Simulation summary

With r2SCAN+rVV10, we obtain for the reaction Cl* + H* → HCl(g) (recombinative desorption) at neighbouring atoms of two dimers in one row (Si-Cl and Si-H) on otherwise H-covered Si(001)-2×1, with one As atom as the first atom's partner in its dimer (no H on As, 2.36 nm² cell) (remark: not checked against measurements) a reaction energy (to the separated products) of 3.21 eV.
Calculations on C2H4* dissociation to 2 CH2* on Rh(211) with RPBE//rev-vdW-DF2 (remark: not checked against measurements) yield a reaction energy (each species adsorbed separately) of 0.28 eV.
With PBE0-D3(BJ) on r2SCAN+rVV10 geometries, we obtain for the reaction Si-O + HF → Si-F + H-O of one molecule with one Si-O bond in amorphous Si4O5N2 (at one 1.65 Å bond picked for a low product, with the attacked Si bonded to 2 O and 2 N, and the leaving O to 2 Si at an angle of 91° to the bond) (remark: the same calculation in r2SCAN+rVV10 missed its lab check on reaction energies; a learned potential made the glass; the attacked bond doesn't fully break) a reaction energy (from the free gas and the empty glass, negative if favourable) of -1.49 eV.
Calculations on the reaction CNC(CH3)NC* + O* → CNC(CH2)NC* + OH* on the Co(0001) surface with optB88-vdW//rev-vdW-DF2 (remark: not checked against measurements) yield a reaction energy (each species adsorbed separately) of 0.93 eV.
Calculations on the reaction cyclo[C(CH2)CCCCHCH]* → cyclo[C(CH)CCCCHCH]* + H* on Ru(10-15) with r2SCAN+rVV10//rev-vdW-DF2 (remark: not checked against measurements) yield a reaction energy (each species adsorbed separately) of 0.04 eV.
With rev-vdW-DF2, we obtain for H atom transfer from adsorbed SiH3 to the Si-terminated NiSi2(111) surface, leaving SiH2* (remark: not checked against measurements) a reaction energy (each species adsorbed separately) of 0.04 eV.
Calculations on the splitting of surface-bound OH into adsorbed hydrogen and oxygen atoms on Al/Co-terminated CoAl(110) with optB88-vdW//rev-vdW-DF2 (remark: not checked against measurements) yield a reaction energy (each species adsorbed separately) of -0.68 eV.
Calculations on the reaction Pt(CH3)2(cod)* + H* → Pt(CH3)(cod)* + CH4* on Si-terminated PtSi(011) (axes b < a < c) (cod: 1,5-cyclooctadiene) with RPBE//rev-vdW-DF2 (remark: this method puts whole depositions too far uphill) yield a reaction energy (each species adsorbed separately) of -0.67 eV.
Calculations on the reaction Hacac → acac* + H* (by O-H scission; Hacac = acetylacetone (enol)) on bare W(110) (1.13 nm² cell) with RPBE//r2SCAN+rVV10 (remark: not checked against measurements) yield a reaction energy (from the separated reactants to the adsorbed products) of -1.90 eV.
Calculations on the reaction NiCl* + H* → Ni* + HCl* on Ni/Si-terminated NiSi(111) with RPBE//rev-vdW-DF2 (remark: this method puts whole depositions too far uphill) yield a reaction energy (each species adsorbed separately) of 1.60 eV.
With optB88-vdW//r2SCAN+rVV10, we obtain for the reaction Ru(tmm)(CO)3 → Ru(tmm)(CO)2* + CO* (Ru(tmm)(CO)3 = tricarbonyl(trimethylenemethane)ruthenium) at a full inhibitor layer of (dimethylamino)trimethylsilane (bound by SiMe3(NMe2) → SiC3H9* + C2H6N*; 1.3 per nm²) on bare (001) face of TiSi2 in the C54 structure (Strukturbericht notation) (lateral cell area: 1.57 nm²) (remark: not checked against measurements; the inhibitors move aside, over an unknown barrier; the slab has a lower form) a reaction energy (from the separated reactants to the adsorbed products) of -0.99 eV.
Calculations on the loss of SiI2 from cyclo[CH(SiI2)CHCHCHCH](a) to give Cp(a) + SiI2(a) on tetragonal-phase MoSi2 (Si-terminated (112) surface) with RPBE//rev-vdW-DF2 (remark: not checked against measurements; the surface itself rearranges; a pose with a barely broken bond is lower) yield a reaction energy (each species adsorbed separately) of 0.20 eV.